Q: What does PBEsol on rescaled r²SCAN geometries give for one Ar atom captured by the Ta monovacancy in hexagonal tantalum nitride (TaN) (#189) (lowest in energy of the symmetry-distinct Ta sites) (remark: not checked against measurements; the small cell strains the interstitial, raising its energy; includes the vacancy's move to another kind of site)?
A: The log10 of the vacancy concentration per host atom required to trap 50% of the Ar at 100 °C is -99.0, the log10 of the vacancy concentration per host atom required to trap 50% of the Ar at 400 °C is -55.2 and the log10 of the vacancy concentration per host atom required to trap 50% of the Ar at 800 °C is -35.0.

Q: What does PBEsol on rescaled r²SCAN geometries give for the Ar–vacancy complex in cubic aluminum (Al) (#225) (remark: not checked against measurements; the small cell strains the interstitial, raising its energy)?
A: The log10 of the vacancy concentration per host atom required to trap 50% of the Ar at 100 °C is -44.4, the log10 of the vacancy concentration per host atom required to trap 50% of the Ar at 400 °C is -24.2 and the log10 of the vacancy concentration per host atom required to trap 50% of the Ar at 800 °C is -14.8.